Calculated properties

compound & symmetry & functional & real part ε1 of the complex permittivity for 633 nm light & imaginary part of the dielectric constant at a wavelength of 633 nm \\
\hline
TiNiAg & I4mm & r²SCAN & 11 & 17 \\
ScPS & P4/nmm, tetragonal & r²SCAN & 14 & 15 \\
HfNbSnB & P-3m1 & r²SCAN & 5.8 & 19 \\
La2HfZrP4 & P2/m, monoclinic & r²SCAN & 8.3 & 6.8 \\
Fe5Ir3 & Cmmm, orthorhombic & r²SCAN & 2.8 & 21 \\
Y4Ni3Pd & Pm, monoclinic & r²SCAN & -3.6 & 20 \\
NiGa & C2/m & r²SCAN & -4.4 & 13 \\
ScZr8 & I4/mmm, tetragonal & r²SCAN & -5.6 & 17 \\
Sr2ScAg3Sn4 & P-4m2, tetragonal & r²SCAN & -1.6 & 16 \\
La2Pd9Al & Cmmm, orthorhombic & r²SCAN & -5.0 & 24 \\
Ir2PtGe4 & C2/m, monoclinic & r²SCAN & 9.0 & 19 \\
LaIrPdSn2 & P2_1/m, monoclinic & r²SCAN & -3.0 & 10 \\